Computed values

A freestanding [110]-oriented nanowire, 0.6 nm in diameter, of cubic TaC in Fm3̄m, No. 225 (8-atom Ta₄C₄ repeat unit, axial transport at 300 K) was studied in RPBE on rescaled r²SCAN geometries (remark: not checked against measurements; gapped, so only thermal carriers conduct and the value is very unsure), where its conductance in the ballistic limit equals 0.357 G₀, its ballistic conductance per unit cross-sectional area equals 0.0966 ×10¹⁵ S/m², its ballistic conductance per unit area normalised by its bulk value equals 0.0913, its CRTA conductivity divided by the bulk value at identical τ equals 0.0308 and its ballistic conductance fraction max(G↑, G↓)/(G↑ + G↓) equals 50 %.

A free-standing 0.45 nm diameter [0001] nanowire of Al3Ir in P63/mmc (8 atoms per repeat, as Al6Ir2, 300 K, current along the wire) was studied in r2SCAN (remark: not checked against measurements; partly reconstructed from the ideal cut; magnetic here, unlike the bulk, perhaps spuriously; another spin state competes), where its ballistic electrical conductance for a chemical potential shift of -0.2 eV equals 1.93 G₀, its ballistic electrical conductance for a chemical potential shift of -0.1 eV equals 2.09 G₀, its ballistic electrical conductance for a chemical potential shift of +0.1 eV equals 1.57 G₀ and its ballistic electrical conductance for a chemical potential shift of +0.2 eV equals 1.28 G₀.

A freestanding [0001]-oriented nanowire, 0.42 nm in diameter, of trigonal Al₃Ni₂ in P3̄m1, No. 164 (5-atom Al₃Ni₂ repeat unit, axial transport at 300 K) was studied in RPBE on rescaled r²SCAN geometries (remark: not checked against measurements; run without spin, though it may be magnetic), where its conductance in the ballistic limit equals 2.45 G₀, its ballistic conductance per unit cross-sectional area equals 1.32 ×10¹⁵ S/m², its ballistic conductance per unit area normalised by its bulk value equals 2.94 and its CRTA conductivity divided by the bulk value at identical τ equals 1.96.

Within PBEsol on rescaled r²SCAN geometries, a freestanding [110]-oriented nanowire, 0.48 nm in diameter, of tetragonal ZrAl₃ in I4/mmm, No. 139 (Strukturbericht D0₂₃, 6 atoms per translational repeat, stoichiometry Al₄Zr₂, at 300 K, longitudinal current) (remark: not checked against measurements) is found to have a ballistic electrical conductance for a chemical potential shift of -0.2 eV of 1.98 G₀, a ballistic electrical conductance for a chemical potential shift of -0.1 eV of 1.60 G₀, a ballistic electrical conductance for a chemical potential shift of +0.1 eV of 2.24 G₀ and a ballistic electrical conductance for a chemical potential shift of +0.2 eV of 2.45 G₀.

A freestanding [110]-oriented nanowire, 0.86 nm in diameter, of tetragonal TiAl₃ in I4/mmm, No. 139 (D0₂₂ structure, 20 atoms per repeat, Al₁₅Ti₅, 300 K, current along the wire axis) was studied in RPBE on rescaled r²SCAN geometries (remark: not checked against measurements), where its conductance in the ballistic limit equals 3.61 G₀, its ballistic conductance per unit cross-sectional area equals 0.471 ×10¹⁵ S/m², its ballistic conductance per unit area normalised by its bulk value equals 0.984, its CRTA conductivity divided by the bulk value at identical τ equals 0.439 and its majority-spin fraction of the ballistic conductance equals 52 %.

A freestanding [21̄1̄0]-oriented nanowire, 1.52 nm in diameter, of hexagonal Co in P6₃/mmc, No. 194 (43-atom repeat unit, axial transport at 300 K) was studied in PBEsol (remark: not checked against measurements; a lower magnetic state may have been missed), where its ballistic electrical conductance for a chemical potential shift of -0.2 eV equals 26.1 G₀, its ballistic electrical conductance for a chemical potential shift of -0.1 eV equals 26.9 G₀, its ballistic electrical conductance for a chemical potential shift of +0.1 eV equals 29.1 G₀ and its ballistic electrical conductance for a chemical potential shift of +0.2 eV equals 31.1 G₀.